Computed values

We ran DFT-HSE06 on gallium orthovanadate (space group P3121) and found that its calculated electronic band gap is 5.39 eV.
We ran DFT-HSE06 on Ag2CuF6 (space group Pnnn) and found that its calculated electronic band gap is 0.44 eV.
We ran DFT-r2SCAN on ordered Ba0.25Sr1.75TiTcO6 (space group Pmmm) and found that its calculated electronic band gap is 1.43 eV.
When Mn8Ni7O24 (space group P3) is calculated with DFT-HSE06, the calculated electronic band gap is 2.38 eV.
When LaSrLiAs2 (space group P63mc) is calculated with DFT-HSE06, the calculated electronic band gap is 1.11 eV.
We ran DFT-r2SCAN on SnYSr2N3 (space group I-42m) and found that its calculated electronic band gap is 1.14 eV.
We ran DFT-r2SCAN on MgSrGe2 (space group Pnma) and found that its calculated electronic band gap is 0.00 eV.
When GaThSi (space group P-4m2) is calculated with DFT-HSE06, the calculated electronic band gap is 0.00 eV.
When LaRh (space group Cmcm) is calculated with DFT-r2SCAN, the calculated electronic band gap is 0.00 eV.
We ran DFT-HSE06 on pyrite-type SiN2 and found that its calculated electronic band gap is 6.76 eV.
When AgSbO3 (phase not stated) is measured, the band gap is 2.3 eV. When silver metaantimonate (space group C2/m) is calculated with r2SCANh, the calculated electronic band gap is 1.56 eV.
When Al2AgFe (space group P4/nmm) is calculated with DFT-r2SCAN, the calculated electronic band gap is 0.00 eV.